Simulation summary

| formula | symmetry | case | theory | remark | result |
|---|---|---|---|---|---|
| reaction Ru(hfac)2(CO)2(g) + 6 N2O(g) → Ru(s) + 5 CF2O(g) + 7 CO(g) + 6 N2(g) + 2 HF(g) | - | hfac: hexafluoroacetylacetonate | rev-vdW-DF2 | this method missed its lab check, putting depositions too far uphill | electronic reaction energy ΔE_r -6.24 eV; Gibbs free energy of reaction at 200 °C and 1 bar partial pressure of each gas -17.46 eV; Gibbs free energy of reaction at 300 °C and 1 bar partial pressure of each gas -19.57 eV; Gibbs free energy of reaction at 400 °C and 1 bar partial pressure of each gas -21.68 eV |
| WC | No. 187 | Zn_C defect | optB86b-vdW on r2SCAN geometries | not checked against measurements | solution energy of Zn relative to bulk Zn and diamond 6.68 eV |
| amorphous oxide with a metal composition of In:Ga:Zn = 2:1:1 | - | O atom (neighbours Ga at 1.89 Å (which has 4 O), In at 2.14 Å (5 O), In at 2.15 Å (5 O); 2.33 Å from the defect) at an O vacancy with one H 3.7 Å away (charge -1; as H on metal; the missing O was bonded to 1 In, 1 Ga and 1 Zn; the metals nearest to the vacant site are In at 2.2 Å, In at 2.6 Å, Ga at 3.3 Å, Zn at 3.6 Å and Ga at 3.8 Å) | HSE06 ΔSCF on r2SCAN geometries | not checked against measurements; a learned potential made the glass; it may ionize in a larger cell; metals trap two of the electrons, and in HSE06 such forms are almost never as stable as charge +1; includes a lasting rearrangement of the glass; without the cell's charged background, about 0.2 eV higher per unit of positive charge | E_B(O 1s) − ⟨E_B(O 1s, defect-free film)⟩ 0.28 eV |
| rhombohedral perovskite LaAlO3 | - | In_i defect, most stable configuration on the diffusion path | hybrid DFT (HSE06) | rough, as the host's stress is far from linear; depends on the cell's size; a rival form or path lies close; not checked against measurements | lowest of the three principal elastic dipole components, charge +1, Fermi level pinned to the VBM (positive = lattice dilation) 32.1 eV; middle eigenvalue of the elastic dipole tensor, charge state +1, E_F at the valence band maximum (positive for lattice expansion) 34.9 eV; P_max(q = +1, E_F = E_VBM), largest eigenvalue of the elastic dipole tensor (positive = expansion) 52.5 eV |
| 2×1 reconstruction of the clean Ge(001) surface | - | reaction SnH4(g) → SnH3* + H* (dissociative adsorption; SnH3 goes to the Ge atom and H to the Sn atom) at neighbouring atoms of two dimers in one row (bare Ge and bare Sn), 2.56 nm² surface cell | rev-vdW-DF2//r2SCAN+rVV10 | r2SCAN+rVV10 missed its lab check on barriers; a barrierless path may exist; a lower path may exist; may be too high, as neighbouring dimers tilt alike at a saddle | E_a from the adsorbed state 0.76 eV; E_TS relative to separated reactants 0.36 eV; reverse activation barrier E_a(rev) 0.29 eV |
| MoSi2 | I4/mmm | interstitial O, most stable site, O next to 2 Si and 2 Mo | DFT (r2SCAN) | - | q_Bader(O) -1.64 e; volume of the O atom's Bader basin 8.8 Å^3 |
| rutile-based superlattice of TiO2 and HfO2 layered parallel to the (101) plane | - | 3 and 1 cation planes in turn, stress-free, space group Pc, the ideal rutile cell's axes, single domain at 0 K and fixed strain | DFT-PBEsol | the same calculation in r2SCAN+rVV10 missed its lab check; the rutile cell can't hold a distortion that may lower it; functionals disagree on whether it's polar; the cell is polar, so this may be a frozen ferroelectric's response; undoped rutile TiO2 comes out much too soft | smallest principal component of the static permittivity tensor 107; median eigenvalue of the static permittivity tensor ε_s 149; static relative permittivity ε_r (maximum principal value) 178 |
| NbAs | No. 109 | freestanding (001) thin film (t = 2.95 nm), asymmetric slab of 20 atomic layers, ordered H adlayer (8.3 atoms/nm²) on the Nb-terminated top surface, 300 K, transport along the higher-conductivity in-plane <100> direction | DFT (r2SCAN) | not checked against measurements; magnetic here, unlike the bulk, perhaps spuriously; its moments are unsure; functionals differ widely on its moments; not relaxed again in its lowest spin state; another spin state competes | width-normalised ballistic conductance for a chemical potential shift of -0.2 eV 11.8 G₀/nm; width-normalised ballistic conductance for a chemical potential shift of -0.1 eV 10.2 G₀/nm; width-normalised ballistic conductance for a chemical potential shift of +0.1 eV 6.01 G₀/nm; width-normalised ballistic conductance for a chemical potential shift of +0.2 eV 6.64 G₀/nm |
| AlN(10-10) passivated with one OH group on every outermost Al and one H atom on every outermost N | - | band of the Al-O stretch of OH bonded to Al (mixed with the motion of the slab's own bonds; 2 modes per cell) at the reacting site after the step O-H* + SiMe3(NMe2) → O-SiMe3* + HNMe2, cell area 0.9 nm² | r2SCAN+rVV10 | not checked against measurements; the product may have lower forms | integrated IR absorption intensity per cell, polarised along the surface normal 60 km/mol |
| ordered Ga0.75Al0.25P | No. 215 | Ta_Ga defect, ordered phase of the alloy | G0W0@r2SCAN + r2SCAN relaxation energies | spin-orbit coupling matters here, and is left out; less sure for a partly filled d or f shell; not converged with the cell's size; not checked against measurements | (+2/+1) CTL above the VBM 0.62 eV |
| β-Si3N4 (0001) surface with NH2 and NH densities of 6.0 and 6.0 nm⁻², respectively | - | reaction N-H* + Mn(EtCp)2 → N-Mn(EtCp)* + EtCpH (first ligand exchange), 1.50 nm² surface cell | RPBE//r2SCAN+rVV10 | not checked against measurements | energy required to desorb the gaseous product -0.99 eV |
| clean θ-TaN(0001) (Ta-terminated) | - | ordered monolayer of the carboxylic acid C19H38O2 (R-COOH → RCOO* + ½ H2, R = octadecyl), areal density 3.84 nm⁻², 2-molecule supercell | r2SCAN+rVV10 on rev-vdW-DF2 geometries | this kind of calculation missed its lab check; such changes were mostly too negative; a carboxylate has bent over, and binds through its carbon too; a packing with broken molecules is lower, so the layer may not last | ΔΦ -2.55 eV |
| amorphous InZnO_x (In/Zn = 1/2) | - | Zn atom (bonded to 4 O; 2.53 Å from the defect) at interstitial H (charge -1; as a hydroxyl; nearest metals In at 2.4 Å, Zn at 2.5 Å, Zn at 2.5 Å, In at 2.6 Å and Zn at 3.4 Å) | DFT (r2SCAN) | such values missed their lab check; a learned potential made the glass; it may ionize in a larger cell; metals trap two of the electrons, and in HSE06 such forms are almost never as stable as charge +1 | C_Q(⁶⁷Zn) 21.2 MHz; electric field gradient asymmetry parameter 0.12 |
| amorphous In-Ga-Zn oxide (In:Ga:Zn = 1:2:1) | - | O atom (bonded to 1 In, 2 Ga and 1 Zn; 3.41 Å from the defect) at an O vacancy (charge 0; the missing O was bonded to 1 In and 2 Ga; nearest metals Ga at 1.6 Å, In at 1.9 Å, Ga at 2.4 Å, Zn at 2.8 Å and In at 3.6 Å) | LAK on r2SCAN geometries | such values missed their lab check; a learned potential made the glass | C_Q(¹⁷O) -2.69 MHz |
| amorphous In-Ga-Zn oxide (In:Ga:Zn = 3:2:1) | - | Ga atom (bonded to 4 O; 3.44 Å from the defect) at an O vacancy holding one H (charge +1; as H on metal; the missing O was bonded to 2 In and 2 Ga; nearest metals Ga at 1.8 Å, Ga at 2.1 Å, In at 2.5 Å, In at 2.6 Å and In at 3.6 Å) | DFT (r2SCAN) | such values missed their lab check; a learned potential made the glass | C_Q(⁷¹Ga) 17.5 MHz; electric field gradient asymmetry parameter 0.10 |
| CH2 coadsorbed with acac on Mo(110) (acac preadsorbed at 2.3 nm⁻²) | - | 1.75 nm² cell, acac: acetylacetonate | RPBE//rev-vdW-DF2 | the same calculation in rev-vdW-DF2 missed its lab check on clean surfaces; the layer rearranges into a lower form than its reference | energy of formation from CH4(g) and H2(g) 1.03 eV |
| 4H-SiC(000-1):H (1 H per top C) | - | etch step (*Si)3CH + HF(g) + H2O(g) → (*Si)3CF + H2(g) + H2O(g) (HF replacing H, with H2O as the proton's relay), 0.98 nm² surface cell | HSE06-D3(BJ)//r2SCAN+rVV10 | on the hexagonally stacked one of this polytype's two terraces | calculated electronic band gap of the thin slab prior to the step, with surface states included 3.52 eV; energy of the highest occupied state of the initial slab, referenced to vacuum -4.45 eV; slab LUMO energy vs. vacuum before the reaction step -0.93 eV; calculated thin-slab band gap including surface states after the reaction step and removal of any gaseous product 3.46 eV; highest occupied energy level of the slab relative to vacuum after the reaction step and removal of any gaseous product -4.90 eV; bottom of the slab's unoccupied states relative to vacuum at the end of the step, with any evolved gas removed -1.44 eV |
| amorphous oxide with a metal composition of In:Ga:Zn = 4:1:1 | - | O atom (bonded to 2 In, 1 Ga and 1 Zn; 3.70 Å from the defect) at an O vacancy holding one H (charge +1; as H on metal; the missing O was bonded to 2 In, 1 Ga and 1 Zn; nearest metals Ga at 1.6 Å, Zn at 2.1 Å, In at 2.4 Å, In at 2.5 Å and Ga at 3.2 Å) | DFT (r2SCAN) | such values missed their lab check; a learned potential made the glass | C_Q(¹⁷O) -1.61 MHz; electric field gradient asymmetry parameter 0.10 |
| aminated monoclinic HfO2(001) with surface densities of 3.8 bridging NH2/nm² and 3.8 bridging OH/nm² | - | band of the bend of OH bonded to two Hf (mixed with the rock of CH3 bonded to Si; the lower in wavenumber of 2 such; one mode per cell) at the reacting site after the step N-H* + SiMe3(NMe2) → N-SiMe3* + HNMe2, cell area 1.1 nm² | rev-vdW-DF2 | such values missed their lab check in r2SCAN+rVV10; the product may have lower forms | harmonic frequency 836 cm^-1 |
| the reaction IrCl(CO)3* → IrCl(CO)2* + CO* on Si-terminated IrSi(011) (axes b < a < c) precovered with 19.1 Ir per nm² | - | 1.57 nm² cell | optB88-vdW//rev-vdW-DF2 | the same calculation in rev-vdW-DF2 missed its lab check on clean surfaces' barriers; an adsorbed state may be short-lived; it may split as it lands | forward barrier E_a,fwd, referenced to the adsorbed reactant 0.06 eV |
| (2×1) Si0.5Ge0.5(100) with one chlorine atom chemisorbed on each atom of the surface dimers | - | etch step (*Ge)2GeCl2 → the surface without it + GeCl2(g) (GeCl2 leaving; once the site has reacted with 1 HCl), at the Ge that starts bonded to Cl at 2.17, Cl at 2.18, Ge at 2.45 and Ge at 2.46 Å, whose 2.45 Å bond breaks, whose 2.46 Å bond breaks, 1.22 nm² cell | transition-state theory on r2SCAN+rVV10 | this method missed its lab check on barriers; includes the strain of a crowded layer; one random arrangement of the alloy; the products lie above the transition state | log10 of the first-order rate constant (s⁻¹) for crossing the reaction barrier at 25 °C -11.1; log10 of the first-order rate constant (s⁻¹) for crossing the reaction barrier at 250 °C 0.0; log10 of the first-order rate constant (s⁻¹) for crossing the reaction barrier at 600 °C 5.9 |
| bare monoclinic ZrO2(001) substrate | - | ordered monolayer of the carboxylic acid C11H5F17O2 (R-COOH → RCOO* + H*, R = 1H,1H,2H,2H-perfluorodecyl, H* on a surface anion), areal density 1.86 nm⁻², 1-molecule supercell | rev-vdW-DF2 | this kind of calculation missed its lab check; such changes were mostly too negative; the surface may rebuild to a lower form; includes a rearrangement of the surface | coating-induced work function change Δφ from the vacuum level shift under flat-band conditions -0.50 eV |
| beta-Ga2O3 | No. 12 | Be_Ga-Zn_Ga complex, ground-state configuration in each charge state | DFT (r2SCAN) | not checked against measurements | algebraically smallest eigenvalue of P_ij, the elastic dipole tensor, in the 0 charge state (positive if the crystal expands) -2.6 eV; P_2 (q = 0), elastic dipole tensor eigenvalue with P_1 ≤ P_2 ≤ P_3 (positive for expansion) 0.7 eV; P_1 in the 0 charge state (elastic dipole principal values ordered P_1 ≥ P_2 ≥ P_3, positive for dilatation of the crystal) 2.5 eV |
| H2 adsorbed on Ir(211) with an H precoverage of 9.1 nm⁻² | - | surface cell area 1.09 nm² | r2SCAN+rVV10//rev-vdW-DF2 | the same calculation in rev-vdW-DF2 missed its lab check on clean surfaces; an adsorbed state may be short-lived; it may split as it lands | change in E_ads with respect to the pristine surface (positive = less strongly bound) 0.00 eV |